- Y3TiPt12 [P4/mmm]: r2SCAN interband imaginary permittivity ε″ at 0.5 eV 23, interband imaginary permittivity ε″ at 0.75 eV 19, interband imaginary permittivity ε″ at 1 eV 18, interband imaginary permittivity ε″ at 1.25 eV 31, interband imaginary permittivity ε″ at 1.5 eV 26, interband imaginary permittivity ε″ at 2 eV 32